First-principles data

K3In2GaO6 (C2/m) | DFT-PBEsol | bulk modulus 103 GPa
strontium zirconium manganese oxide (Sr₂ZrMnO₆) (Fm-3m) | MS-B86bl (remark: not the ground state) | highest spin magnetic moment among all atomic sites 2.734 μ_B
VPd (P4/mmm) | revTPSS | heat of formation -0.21 eV/atom
Ir-In compound IrIn₂ (I4/mcm) | vdW-DF-cx (remark: doubtful) | density of states within about 0.2 eV of the Fermi energy 0.530 states/eV per atom
sodium actinium yttrium sulfide (Na₂AcYS₄) (P2/m), at 4.5 GPa | PET-MAD-S 1.6 (machine-learned potential) | volume 22.7 A^3/atom
thallium vanadium bromide (TlVBr₆) (C2/m) | PBEsol+DMFT | long-time d-shell moment in the paramagnet (maximum over sites) 0.134 μ_B | instantaneous d-shell moment (maximum over sites) 1.683 μ_B
magnesium cadmium selenide (MgCd₄Se₅) (R3m), (0001) plane strained biaxially by +1.2% | DFT-HSE06 | lowest zone-centre optic mode frequency (negative when imaginary) 26.54 cm-1
Mg₄SeTe₃ (Cmmm) | DFT-PBEsol | computed direct band gap 0.386 eV
AgAuCl4 (C2/c), +2% biaxial strain in the (001) plane, other dimensions held | PBEsol+D3(BJ) | computed direct band gap 0.633 eV
hafnium tungsten molybdenum telluride (HfWMo₂Te₈) (C2) | r²SCAN+rVV10 | cell length a 7.252 Å | b lattice parameter 12.48 Å | c 7.327 Å | mass density 8.148 g/cm³ | mean nearest-neighbour (NN) spacing 2.742 Å | angle β between the conventional lattice vectors a and c 104.5 degrees
KNa₅H₄F₂ (Cmmm) | DFT-HSE06 | computed band-gap energy 5.11 eV
LiZnSH (R-3m) | DFT-HSE06 | electron effective mass m* 0.69 m₀
ScGeSe3 (Cmc21), +1% biaxial strain in the (010) plane | DFT (LDA) | computed band-gap energy 0.00 eV
CsRbInGaO₄ (I-4), at 3 GPa | DFT-r2SCAN | cell length a 6.030 Å | c 7.816 Å | mass density 5.456 g/cm³ | mean nearest-neighbour (NN) spacing 2.134 Å | shortest Cs–neighbor distance in the first coordination shell 2.879 Å | distance from Cs to its farthest first-shell neighbor 2.879 Å
beryllium zinc telluride (BeZn₃Te₄) (I-42m), (001) plane strained biaxially by +1% | DFT-PBEsol | volume 26.5 A^3/atom
LaCu₂BiO₂Se₂ (P4mm) | LC-ωPBE | computed band-gap energy 5.46 eV